Simulation summary

r2SCAN+SOC predicts that hole transport in NaAsF6 (sodium hexafluoroarsenate(V)) [Fm-3m, no. 225] (remark: The holes are so heavy that they may hop rather than move in bands, which the calculation assumes) has an absolute Seebeck coefficient S(T = 900 K) at doping level N = 1e+18 cm⁻³ of 912 μV/K, an absolute Seebeck coefficient S(T = 900 K) at doping level N = 1e+19 cm⁻³ of 713 μV/K, an absolute Seebeck coefficient S(T = 900 K) at doping level N = 1e+20 cm⁻³ of 515 μV/K and an absolute Seebeck coefficient S(T = 900 K) at doping level N = 1e+21 cm⁻³ of 316 μV/K. HSE06+SOC predicts that mobile electrons in cadmium zinc telluride Cd3ZnTe4 [P-43m, no. 215] has an absolute Seebeck coefficient S(T = 900 K) at doping level N = 1e+18 cm⁻³ of -355 μV/K and an absolute Seebeck coefficient S(T = 900 K) at doping level N = 1e+19 cm⁻³ of -173 μV/K. HSE06+SOC predicts that mobile electrons in beta-tricadmium tellurate has an absolute Seebeck coefficient S(T = 900 K) at doping level N = 1e+18 cm⁻³ of -464 μV/K, an absolute Seebeck coefficient S(T = 900 K) at doping level N = 1e+19 cm⁻³ of -270 μV/K and an absolute Seebeck coefficient S(T = 900 K) at doping level N = 1e+20 cm⁻³ of -105 μV/K. r2SCAN+SOC gives mobile electrons in scheelite scandium orthovanadate an absolute Seebeck coefficient S(T = 900 K) at doping level N = 1e+18 cm⁻³ of -872 μV/K, an absolute Seebeck coefficient S(T = 900 K) at doping level N = 1e+19 cm⁻³ of -674 μV/K, an absolute Seebeck coefficient S(T = 900 K) at doping level N = 1e+20 cm⁻³ of -476 μV/K and an absolute Seebeck coefficient S(T = 900 K) at doping level N = 1e+21 cm⁻³ of -277 μV/K.